Computed values

NbCu2 [P6/mmm] by r²SCAN => L* (CIELAB colour) 85, color coordinate a* -2, CIE b* 2, CIELAB chroma 3
IrGa [P2$_{1}$3] by r²SCAN => L* (CIELAB colour) 75, color coordinate a* -1, CIE b* 6, CIELAB chroma 6
Nb$_{6}$MnSn [Pm$\bar{3}$] by r²SCAN => L* (CIELAB colour) 83, color coordinate a* 2, CIE b* 4, CIELAB chroma 4
Cu$_{6}$Au$_{2}$Ge [P2/m] by r²SCAN => L* (CIELAB colour) 86, color coordinate a* 0.00, CIE b* 7, CIELAB chroma 7
Cu$_{3}$MgCo$_{4}$O$_{12}$ [Im$\bar{3}$] by r2SCAN+U => L* (CIELAB colour) 66, color coordinate a* -5, CIE b* 2, CIELAB chroma 5
L21 Pd$_{2}$ZrIn by r²SCAN => L* (CIELAB colour) 69, color coordinate a* -4, CIE b* 4, CIELAB chroma 6
NbV$_{2}$Al$_{2}$ [C2/m] by r²SCAN => L* (CIELAB colour) 78, color coordinate a* 2, CIE b* 0.00, CIELAB chroma 2
V3Ru7 [Immm] by r²SCAN => L* (CIELAB colour) 87, color coordinate a* 0.00, CIE b* -1, CIELAB chroma 1
La$_{2}$BiTe [R$\bar{3}$m] by r2SCAN+rVV10 => L* (CIELAB colour) 63, color coordinate a* -1, CIE b* -4, CIELAB chroma 4
Ti$_{5}$FeCo$_{4}$ [P4/mmm] by r²SCAN => L* (CIELAB colour) 76, color coordinate a* 2, CIE b* -3, CIELAB chroma 3
Mg$_{5}$Zn$_{24}$ [I$\bar{4}$3m] by r²SCAN => L* (CIELAB colour) 92, color coordinate a* 0.00, CIE b* 0.00, CIELAB chroma 0.00
Hf$_{2}$CuGa$_{3}$ [R$\bar{3}$m] by r²SCAN => L* (CIELAB colour) 75, color coordinate a* 0.00, CIE b* 1, CIELAB chroma 1
Ta$_{3}$C$_{2}$ [P$\bar{3}$m1] by r²SCAN => L* (CIELAB colour) 76, color coordinate a* 1, CIE b* 0.00, CIELAB chroma 1
BaAgGa$_{2}$Sn [Imm2] by r²SCAN => L* (CIELAB colour) 78, color coordinate a* 3, CIE b* -1, CIELAB chroma 3
CoIr$_{2}$Pd [R$\bar{3}$m] by r²SCAN => L* (CIELAB colour) 89, color coordinate a* 2, CIE b* 4, CIELAB chroma 4
Sc$_{3}$Rh$_{5}$Si$_{2}$ [P4/mbm] by r²SCAN => L* (CIELAB colour) 72, color coordinate a* 8, CIE b* 2, CIELAB chroma 8
CaCr4C4 [I4/m] by r²SCAN => L* (CIELAB colour) 74, color coordinate a* 1, CIE b* 6, CIELAB chroma 7
La$_{2}$NCl [R$\bar{3}$m] by r²SCAN => L* (CIELAB colour) 74, color coordinate a* 3, CIE b* 53, CIELAB chroma 53
Pd$_{8}$AlSb$_{2}$ [Immm] by r²SCAN => L* (CIELAB colour) 81, color coordinate a* 0.00, CIE b* 4, CIELAB chroma 4
Ag$_{3}$Au$_{7}$Sn$_{2}$ [P2/m] by r²SCAN => L* (CIELAB colour) 91, color coordinate a* 0.00, CIE b* 10, CIELAB chroma 10
SrPdAl$_{4}$ [Pmma] by r²SCAN => L* (CIELAB colour) 82, color coordinate a* 1, CIE b* -3, CIELAB chroma 3
Ru2RhPt6 [C2/m] by r²SCAN => L* (CIELAB colour) 91, color coordinate a* 0.00, CIE b* 3, CIELAB chroma 3
BaCuS$_{3}$ [P2$_{1}$] by r2SCAN+rVV10 => L* (CIELAB colour) 48, color coordinate a* -3, CIE b* -2, CIELAB chroma 4
CoNiSb$_{4}$ [P2/m] by r²SCAN => L* (CIELAB colour) 81, color coordinate a* 0.00, CIE b* 1, CIELAB chroma 1